Simulation summary

PW6B95-D3(BJ)//ωB97X-D3(BJ) gives the reactant complex of the gas-phase abstraction Ru(cymene)(chd) + OH → Ru(cyclo[C(C(CH3)2)CHCHC(CH3)CHCH])(chd) + H2O (doublet; chd: 1,3-cyclohexadiene, cymene: p-cymene) (remark: not checked against measurements) a ΔH_298 with respect to the isolated reactants of -134.2 kJ mol⁻¹. PBE0-D3(BJ)//ωB97X-D3(BJ) predicts that the reactant complex of the gas-phase ligand exchange Ni(tmeda)Cl2 + AlH(CH3)2 → NiH(tmeda)Cl + Al(CH3)2Cl (triplet; tmeda: tetramethylethylenediamine) (remark: not checked against measurements) has a ΔH_298 with respect to the isolated reactants of -92.2 kJ mol⁻¹. PW6B95-D3(BJ)//ωB97X-D3(BJ) gives the reactant complex of the gas-phase reaction RuO4 + SiF(OSiH3)3 → RuO3(OSi(OSiH3)3)F (singlet; second reactant: a molecular model of a fluoride; surface modeled: silica) (remark: not checked against measurements) a ΔH_298 with respect to the isolated reactants of -24.8 kJ mol⁻¹. PBE0-D3(BJ)//ωB97X-D3(BJ) (ωB97X-V for some structures) gives the reactant complex of the gas-phase oxidative addition MoCp(CO)(NO) + SiH2Cl2 → Mo(SiH2Cl)CpCl(CO)(NO) (calculated as a singlet) (remark: not checked against measurements) a ΔH_298 with respect to the isolated reactants of -183.5 kJ mol⁻¹.